First-principles data

## Ba3Zn3N4 (P-62m)
r2SCAN results
net magnetic moment μ: 0.0 μB/atom

## ZnTa2N4 (R-3)
r2SCAN results
net magnetic moment μ: 0.0 μB/atom

## Zr4TaWTc4C5 (Pmmn)
r2SCAN results
net magnetic moment μ: 0.0 μB/atom

## Y2VTe5 (Pbcm)
r²SCAN+rVV10 results
net magnetic moment μ: 0.0 μB/atom

## Al2MoSe4 (C2/c)
r²SCAN+rVV10 results
net magnetic moment μ: 0.0 μB/atom

## GdZrO4 (P21/c)
r2SCAN results
remark: the magnetic order is undecided
net magnetic moment μ: 0.0 μB/atom

## NbIn5Al (P-62m)
r2SCAN results
net magnetic moment μ: 0.0 μB/atom

## CuGa2VN4 (Pmn21)
r2SCAN results
net magnetic moment μ: 0.0 μB/atom

## Y2Si (Pmma)
r2SCAN results
remark: the magnetic order is undecided
net magnetic moment μ: 0.0 μB/atom

## NiCoScF7 (C2/m)
r²SCAN+U results
net magnetic moment μ: 0.0 μB/atom

## Mo2Re2H3 (P-3m1)
r2SCAN results
net magnetic moment μ: 0.0 μB/atom

## InNbO3 (Cc)
r2SCAN results
net magnetic moment μ: 0.0 μB/atom

## Nb2MoO6 (P-421m)
r2SCAN results
net magnetic moment μ: 0.0 μB/atom

## ZnTi2GeS6 (Pnma)
r²SCAN+rVV10 results
net magnetic moment μ: 0.0 μB/atom

## Mo3Al4B2 (C2/m)
r2SCAN results
net magnetic moment μ: 0.0 μB/atom

## IrO(NO3)2 (C2/c)
r²SCAN+rVV10 results
net magnetic moment μ: 0.0 μB/atom

## ZrMnAu2 (F-43m)
r2SCAN results
net magnetic moment μ: 0.0 μB/atom

## NbC6 (P6/mmm)
r2SCAN results
remark: the magnetic order is undecided
net magnetic moment μ: 0.1 μB/atom

## ZrRu2O5 (Pmn21)
r2SCAN results
net magnetic moment μ: 0.0 μB/atom

## Sc2CS (R-3m)
r2SCAN results
net magnetic moment μ: 0.0 μB/atom

## Ba4Mo2ReO12 (R-3m)
r2SCAN results
net magnetic moment μ: 0.0 μB/atom

## Sr3LaFe4Zn4As8 (P4mm)
r2SCAN results
net magnetic moment μ: 0.0 μB/atom

## CaC2As2 (Pm)
r²SCAN+rVV10 results
net magnetic moment μ: 0.0 μB/atom

## PdHf2O5 (P212121)
r2SCAN results
net magnetic moment μ: 0.0 μB/atom